{"compound": "tetragonal rutile VO₂", "system": "selenium substituting for oxygen, 1/16 substitution", "method": "mBEEF", "density of states within about 0.4 eV of the Fermi level [states/eV per atom]": 0.177, "net spin moment of the cell [μB]": 8, "largest spin moment on one atom [μB]": 1.462}